rock-salt MgO, B-Ti pair (B_Mg–Ti_Mg), charge +1, C1 symmetry by PBEsol at r²SCAN's lattice => mean distance from B to 3 O neighbours (for the defect's B) 1.416 Å
HfSiO4 (I41/amd), B on Si's site next to a vacancy of O, charge 0, Cs symmetry by RPBE at r²SCAN's lattice => mean distance from B to 3 O neighbours (for the defect's B) 1.399 Å